Calculated properties

Calculations on Fe3Te4 (space group R-3) with DFT-LDA yield a N(E) within ~0.4 eV of E_F of 0.863 states/eV per atom, a spin polarisation in the vicinity of the Fermi level of 5.61 % and a largest single-site spin moment (m_max) of 1.857 Bohr magnetons.
With r²SCAN, we obtain for a substitutional Co impurity at the Cu site (CoCu) in Mg4La2PtCu (space group No. 38) (site fraction 1/4) a N(E) within ~0.4 eV of E_F of 0.546 states/eV per atom.
With HSE, we obtain for Au substituting for Pd in Ti6PdIn (space group Pm-3) (1 in 4) a N(E) within ~0.4 eV of E_F of 0.657 states/eV per atom.
With GGA-PBEsol, we obtain for a substitutional Cd impurity at the Mg site (CdMg) (14-fold site) in Mg8YZn4 (space group No. 139) (site fraction 1/32) a N(E) within ~0.4 eV of E_F of 0.348 states/eV per atom.
With GGA-PBEsol, we obtain for neutral antisite W on the Nb sublattice (WNb) (site 3 of 6) in Nb14WRh (space group No. 65) (32-site supercell) a N(E) within ~0.4 eV of E_F of 1.009 states/eV per atom.
Calculations on a neutral Cu vacancy defect (VCu) in Sc2CuAl (space group No. 123) (32-site supercell) with DFT-LDA yield a N(E) within ~0.4 eV of E_F of 0.796 states/eV per atom.
Calculations on a substitutional Cl impurity at the As site (ClAs) in NiAs-type AlAs (site fraction 1/18) with GGA-PBEsol yield a N(E) within ~0.4 eV of E_F of 0.172 states/eV per atom.
Calculations on TaRuP (space group No. 62) with vdW-DF yield a N(E) within ~0.4 eV of E_F of 0.348 states/eV per atom.
With DFT-LDA, we obtain for TaIrAl2 (space group No. 123) a N(E) within ~0.4 eV of E_F of 0.272 states/eV per atom.
With r2SCAN+rVV10, we obtain for a substitutional Au impurity at the In site (AuIn) in Ag9ZnIn2 (space group No. 123) (site fraction 1/4) a N(E) within ~0.4 eV of E_F of 0.271 states/eV per atom.
Calculations on In substituting for Sn in V3Sn (space group P4/mmm) (1 in 8) with r2SCAN+SOC yield a N(E) within ~0.4 eV of E_F of 0.867 states/eV per atom.
Calculations on a substitutional Sc impurity at the Rh site (ScRh) in B2 RhAl (space group No. 221) (site fraction 1/16) with HSE yield a N(E) within ~0.4 eV of E_F of 0.256 states/eV per atom.
Calculations on a neutral Pt vacancy defect (VPt) in PtPd3In4 (space group No. 166) (32-site supercell) with r2SCAN-L yield a N(E) within ~0.4 eV of E_F of 0.378 states/eV per atom.
Calculations on a substitutional Ta impurity at the Nb site (Ta_Nb) in TiNb2V2B6 (space group No. 65) (site fraction 1/8) with HSE yield a N(E) within ~0.4 eV of E_F of 0.187 states/eV per atom.
Calculations on neutral antisite Zn on the Y sublattice (ZnY) in Y2Co3ZnGe4 (space group No. 115) (30-site supercell) with GGA-PBEsol yield a N(E) within ~0.4 eV of E_F of 0.685 states/eV per atom, a spin polarisation in the vicinity of the Fermi level of -7.47 %, a total spin magnetic moment of the cell of 1.246 Bohr magnetons and a largest single-site spin moment (m_max) of 0.526 Bohr magnetons.
With r²SCAN, we obtain for neutral antisite Pd on the Si sublattice (PdSi) in Pd8Si2P (space group No. 2) (33-site supercell) a N(E) within ~0.4 eV of E_F of 0.406 states/eV per atom.
With r²SCAN, we obtain for Hf4V3Fe3W2 (space group No. 166) a N(E) within ~0.4 eV of E_F of 0.970 states/eV per atom, a spin polarisation in the vicinity of the Fermi level of 16.04 % and a largest single-site spin moment (m_max) of 2.367 Bohr magnetons.
Calculations on Hf3Zr5Au8In4 (space group Amm2) with SOGGA11 yield a N(E) within ~0.4 eV of E_F of 0.557 states/eV per atom and an excess enthalpy over a mechanical mixture of P42/mnm Hf2Au2In and P42/mnm Zr2Au2In of 0.508 meV per atom.
Calculations on neutral interstitial Pd (Pd_i) in Pd3AuSn2Sb6 (space group No. 148) (24-site supercell) with HSE yield a N(E) within ~0.4 eV of E_F of 0.345 states/eV per atom.
With r2SCAN+SOC, we obtain for TaPd6Al (space group No. 123) a N(E) within ~0.4 eV of E_F of 0.207 states/eV per atom.
With TM, we obtain for Ta3Ir4Al (space group No. 123) a N(E) within ~0.4 eV of E_F of 0.606 states/eV per atom.
With HSE, we obtain for MgZr2Sn (space group No. 139) a N(E) within ~0.4 eV of E_F of 0.501 states/eV per atom.
Calculations on CoRuAg3Cu3 (space group No. 10) with r²SCAN yield a N(E) within ~0.4 eV of E_F of 0.494 states/eV per atom, a spin polarisation in the vicinity of the Fermi level of -15.32 % and a largest single-site spin moment (m_max) of 2.046 Bohr magnetons.
Calculations on a substitutional Al impurity at the In site (AlIn) in rock-salt InP (space group No. 225) (site fraction 1/16) with r²SCAN yield a N(E) within ~0.4 eV of E_F of 0.455 states/eV per atom.
Calculations on RuAl5 (space group No. 140) with GGA-PBEsol yield a N(E) within ~0.4 eV of E_F of 0.459 states/eV per atom.
Calculations on a neutral W-on-Ta antisite in Ta2WMo (space group Fm-3m) (32-atom cell) with r²SCAN yield a N(E) within ~0.4 eV of E_F of 0.692 states/eV per atom.
Calculations on a neutral Cr vacancy in NbCr (space group Pm-3m) (32-atom cell) with HSE yield a N(E) within ~0.4 eV of E_F of 0.867 states/eV per atom.
Calculations on a substitutional Pt impurity at the Al site (PtAl) (site 4 of 5) in TiAl3 (space group No. 139) (8.33% Pt-doped) with GGA-PBEsol yield a N(E) within ~0.4 eV of E_F of 0.521 states/eV per atom.
With GGA-PBEsol, we obtain for a substitutional Ti impurity at the vanadium site (Ti_V) (site 1 of 2) in Ta3NbV2C6 (space group No. 99) (site fraction 1/8) a N(E) within ~0.4 eV of E_F of 0.405 states/eV per atom.
With v2-sregTM, we obtain for Y3FeAl3Si2 (space group No. 189) a N(E) within ~0.4 eV of E_F of 0.494 states/eV per atom.
With r²SCAN, we obtain for a substitutional Fe impurity at the Cu site (FeCu) in LaScCu4 (space group No. 65) (site fraction 1/16) a N(E) within ~0.4 eV of E_F of 0.704 states/eV per atom, a spin polarisation in the vicinity of the Fermi level of -10.18 %, a total spin magnetic moment of the cell of 1.844 Bohr magnetons and a largest single-site spin moment (m_max) of 2.814 Bohr magnetons.
With HSE12, we obtain for neutral antisite La on the Ga sublattice (LaGa) (site 3 of 3) in La2Au3ZnGa4 (space group No. 115) (30-site supercell) a N(E) within ~0.4 eV of E_F of 0.340 states/eV per atom.